Computed values

| compound | case | method | remark | lower bound on log10(r_uptake on Mo(110) / r_uptake on AlN) at 250 °C | lower bound on log10(r_uptake on Mo(110) / r_uptake on AlN) at 400 °C | lower bound on log10(r_uptake on Mo(110) / r_uptake on AlN) at 550 °C | upper bound on log10 of the uptake-rate ratio, Mo(110) to AlN, at 250 °C | upper bound on log10 of the uptake-rate ratio, Mo(110) to AlN, at 400 °C | upper bound on log10 of the uptake-rate ratio, Mo(110) to AlN, at 550 °C |
|---|---|---|---|---|---|---|---|---|---|
| bare Mo(110) versus AlN(0001), with NH2 on three in four of the top Al atoms and NH3 on the rest | initial uptake of MoO2Cl2 after the inhibitor ethanol (100 Pa; a full layer wherever it stays), precursor at 10 Pa | transition-state theory on rev-vdW-DF2//r2SCAN+rVV10 (no better than guessing on published processes) | this method missed its lab check on sticking probabilities; first steps on ideal surfaces, not a film's selectivity; the limits are for a further step that takes 1 s or no time; this approach missed its lab check on selectivity; uptake on AlN is rough; uptake on Mo(110) is rough | 3.7 | 3.4 | 3.0 | 6.8 | 5.8 | 5.0 |